## transfer of one hydrogen atom from adsorbed Mo(OH)N to the Mo/N-terminated β-Mo2N(001) surface to leave adsorbed MoON
optB88-vdW//rev-vdW-DF2 results
remark: this method puts whole depositions too far uphill
Δ_rE for separately adsorbed species: -0.23 eV